Ta4V2Si3C3 (C2/c) by r2SCAN → states at the Fermi level 0.45 per eV per atom
Ta5CrRu4 intermetallic (P4/mmm) by r2SCAN → electrons per atom (filled shells, Ta 5d) 3.8, band centre from the Fermi level (filled shells, Ta 5d) -3.30 eV, electrons per atom (filled shells, Cr 3d) 5.3, band centre from the Fermi level (filled shells, Cr 3d) -1.87 eV, electrons per atom (filled shells, Ru 4d) 7.3, band centre from the Fermi level (filled shells, Ru 4d) -3.52 eV
NiIn6Bi2 intermetallic (P-62m) by r²SCAN+rVV10 (remark: elastically unstable) → density 8.51 g/cm³
(H3O)In(HPO3)2 (P63mc) by r²SCAN with spin–orbit coupling → valence spin splitting 0.00 meV, conduction spin splitting 0.00 meV
YZn5 (P63/mmc) by r2SCAN → nearest neighbours (Zn–Zn) 2.47 Å, nearest neighbours (Y–Zn) 3.03 Å
CsClF6 (R-3m) by r2SCAN → bulk over shear modulus 2.34, longitudinal sound speed 2.51 km/s, transverse sound speed 1.31 km/s, mean sound speed 1.47 km/s, Debye temperature 167 K, minimum lattice thermal conductivity 0.42 W/(m K)
Y2PtAl6 intermetallic (P-3m1) by r2SCAN → reflectance (450 nm) 54 %, reflectance (550 nm) 58 %, reflectance (633 nm) 58 %, reflectance (650 nm) 57 %
Hf2RuSi2 (Immm) by r2SCAN → resistivity times mean free path along worst axis 29.2 ×10⁻¹⁶ Ω m²